Q: What does HSE06@PBE give for Zn2SnGeO6 (space group R3) (-1.5% equibiaxial strain in (0001))?
A: The computed energy band gap is 2.98 eV.

Q: What does DFT-LDA give for ZrTaNbN3 (space group Imm2) (+1.2% biaxial strain in the (001) plane)?
A: The mean atomic volume is 10.9 A^3/atom.

Q: What does GGA-PBEsol give for In4AlAs5 (space group I-4m2) (-1.6% [100] uniaxial strain)?
A: The computed energy band gap is 0.00 eV.

Q: What does r2SCAN meta-GGA give for FeCo2Pd (space group P4mm)?
A: The electronic density of states near the Fermi level (within about 0.2 eV) is 0.783 states/eV per atom, the average electron speed at the Fermi level is 3.544 10⁵ m/s, the spin polarisation of the electronic states near the Fermi level is -65.72 % and the largest local spin magnetic moment μ_spin is 3.076 μB.

Task: estimate the vdW-DF result for Sn3GeO4 (space group Cm) (remark: doubtful: it includes the strain energy of another functional's geometry).
Answer: E_form -1.18 eV/atom

Q: What does MACE-MPA-0 (machine-learned potential) give for an ultrathin sheet of H2FeO2 (both in-plane lattice constants changed by +1%)?
A: The lowest optical phonon frequency at Γ (imaginary shown as negative) is 189.2 1/cm.

Task: estimate the GGA-PBE result for Hf5Nb2N7 (space group C2/m) (with the lattice vectors of Ti5Nb2N7).
Answer: mean nearest-neighbour (NN) spacing 2.130 Å and average distance from the Hf site to its 6 nearest neighbors 2.148 Å

Task: estimate the GGA-PBE result for AgNiP (space group Pnma).
Answer: E_form -0.14 eV/atom

Task: estimate the optB88-vdW result for TaPt2Si3 (space group Pmc21) (with the lattice vectors of VPt2Si3).
Answer: electronic density of states near the Fermi level (within about 0.4 eV) 0.269 states/eV per atom

Q: What does PET-OMAD-S (machine-learned potential) give for Hf2SiN4 (space group Pm)?
A: The lowest optical phonon frequency at Γ (imaginary shown as negative) is -66.09 1/cm.

Task: estimate the GW (G0W0 from PBE) result for rutile (TiO2) (-2% [001] uniaxial strain).
Answer: computed Eg^dir 3.268 eV
Measurements on unstrained TiO2 (rutile, P42/mnm) find a smallest direct gap of 3.2 eV.

Q: What does GGA-PBEsol give for Ga2AlSb3 (space group Cm)?
A: The E_form is -0.11 eV/atom.

Task: estimate the GGA-PBE result for V6Co6C (space group Fd-3m).
Answer: largest local spin magnetic moment μ_spin 0.000 μB

Q: What does GGA-PBE give for K2BrI (space group P4/mmm)?
A: The computed energy band gap is 3.13 eV.

Task: estimate the GGA-PBEsol result for Cs2WF4Cl2 (space group P4/mmm).
Answer: electronic density of states near the Fermi level (within about 0.2 eV) 0.924 states/eV per atom

Task: estimate the MACE-MPA-0 (machine-learned potential) result for In2AlP2As (space group P3m1).
Answer: elastic modulus C44 23.82 GPa, Hill-averaged Poisson ratio 0.322, calculated Vickers hardness (empirical relation) 4.400 GPa, longitudinal sound velocity vl (polycrystalline) 5.085 km s⁻¹, transverse elastic wave velocity in the polycrystal 2.605 km s⁻¹ and Debye characteristic temperature from elastic data 295.7 K

Task: estimate the HSE06 hybrid DFT result for LaYO3 (space group P3m1).
Answer: computed energy band gap 5.50 eV

Task: estimate the PBE+D3(BJ) result for CdI2-type PtSe2 (+2.4% [1-100] uniaxial strain).
Answer: electronic density of states near the Fermi level (within about 0.2 eV) 0.233 states/eV per atom, strain energy 4.717 meV/atom and uniaxial stress (tension positive) 3.293 GPa

Q: What does GGA-PBE give for AuBi4 (space group Ccce)?
A: The electronic density of states near the Fermi level (within about 0.2 eV) is 0.388 states/eV per atom.

Task: estimate the GW (G0W0 from PBE) result for Li2BiNbO6 (space group R3).
Answer: computed energy band gap 2.38 eV

Task: estimate the GGA-PBEsol result for Cd2Os2O7 (space group Fd-3m) (under uniaxial strain of -3% in the [111] direction, other dimensions fixed).
Answer: mean nearest-neighbour (NN) spacing 1.985 Å, shortest Cd–neighbor distance in the first coordination shell 2.158 Å and maximum distance from Cd to its first-shell neighbors 2.192 Å

Task: estimate the MS2 result for LaTaO4 (space group P21/c) (remark: doubtful).
Answer: electron band mass 0.64 m_0

Task: estimate the GGA-PBE result for alpha-Si3N4 (space group P31c).
Answer: electron band mass 0.71 m_0
In experiments on Si3N4 (amorphous), the electron mass is 0.5 m_e (film, approximate value).

Task: estimate the GGA-PBEsol result for 2H-SiGe.
Answer: bulk elastic modulus 81 GPa